Computed values

Calculations on an O atom (neighbours Ga at 1.86 Å (which has 4 O), Ga at 1.92 Å (5 O), In at 2.09 Å (4 O); 2.96 Å from the defect) at an O vacancy holding one H (charge +1; as H on metal; the missing O was bonded to 2 In and 2 Zn; nearest metals Zn at 1.7 Å, In at 2.3 Å, Zn at 2.4 Å, In at 2.8 Å and Zn at 4.3 Å) in low-density non-crystalline InGaZnO4 (mass density 5.24 g/cm³) with LAK ΔSCF on r²SCAN geometries (remark: not checked against measurements; a learned potential made the glass; includes a lasting rearrangement of the glass; without the cell's charged background, about 0.2 eV higher per unit of positive charge) yield a core-level O 1s binding-energy shift (relative to its element's mean in the defect-free film) of -0.26 eV.